Calculated properties

At the HISS+SOC level, Mg3AlGaSe6 (R3m) (uniaxial [1-100] strain of -1.5%) shows a theoretical smallest direct gap of 0.681 eV.